W₃SiO₈ (Immm) was studied in PET-OMAD-S (machine-learned potential) (remark: doubtful: the cell and its end members may not have kept one structure), where its ΔE_mix vs. P42/mnm SiO₂ and P42/mnm WO₂ equals 71.95 meV/atom.